{"formula": "ordered NiGe0.25Si0.75", "sg": "#6", "case": "under uniaxial strain of -1% in the [010] direction", "xc": "r²SCAN", "N(E) within ~0.2 eV of EF [states/eV per atom]": 0.270}
{"formula": "PbSiH8", "sg": "#38", "xc": "r²SCAN", "N(E) within ~0.2 eV of EF [states/eV per atom]": 0.136}
{"formula": "AuSbPCl", "sg": "#156", "xc": "r²SCAN+rVV10", "remark": "doubtful", "N(E) within ~0.2 eV of EF [states/eV per atom]": 0.337}
{"formula": "iron", "sg": "#225", "xc": "PBEsol", "remark": "doubtful", "N(E) within ~0.2 eV of EF [states/eV per atom]": 1.638, "average Fermi velocity [10⁵ m/s]": 3.709, "modulus of rigidity (Hill average) [GPa]": 193.2, "polycrystalline Young's modulus (Hill) [GPa]": 481.8, "C11 [GPa]": 470.9, "C12 [GPa]": 240.4, "experimental value": "Fe (alpha, bcc, Im-3m): shear modulus = 80.26 GPa; Fe (bcc, Im-3m): Young's modulus = 197 GPa"}
{"formula": "Na6SiSe", "sg": "P-6m2", "xc": "SCAN", "N(E) within ~0.2 eV of EF [states/eV per atom]": 0.221}
{"formula": "TaMoS4", "case": "sheet", "xc": "r²SCAN", "N(E) within ~0.2 eV of EF [states/eV per atom]": 0.393}
{"formula": "NiCoIn", "sg": "P63/mmc", "xc": "WC", "N(E) within ~0.2 eV of EF [states/eV per atom]": 1.281, "spin polarization near the Fermi level [%]": -47.89, "largest on-site spin moment [μ_B]": 0.778}
{"formula": "AuBiOSe", "sg": "#160", "xc": "PBEsol", "N(E) within ~0.2 eV of EF [states/eV per atom]": 0.172, "average Fermi velocity [10⁵ m/s]": 3.618}
{"formula": "NbW", "sg": "#221", "xc": "TPSS", "N(E) within ~0.2 eV of EF [states/eV per atom]": 0.621}
{"formula": "Mn3Co2Ni", "sg": "#123", "xc": "PBE", "N(E) within ~0.2 eV of EF [states/eV per atom]": 0.781, "spin polarization near the Fermi level [%]": 60.38, "largest on-site spin moment [μ_B]": 3.191}
{"formula": "titanium disulfide", "sg": "#164", "xc": "LDA", "N(E) within ~0.2 eV of EF [states/eV per atom]": 0.211, "average Fermi velocity [10⁵ m/s]": 3.772}
{"formula": "GeSiCSn", "sg": "P3m1", "case": "-1% biaxial strain in the (0001) plane", "xc": "PBEsol", "N(E) within ~0.2 eV of EF [states/eV per atom]": 0.076, "elastic strain energy [meV/atom]": 2.942, "direction-averaged in-plane stress σip (positive for tension) [GPa]": -2.514}